Calculated properties

At the GGA-PBEsol level, the (11-20) facet of WSiC2 (R3m) (slab thickness = 9.3 Å) shows a specific surface energy of 2.19 J/m².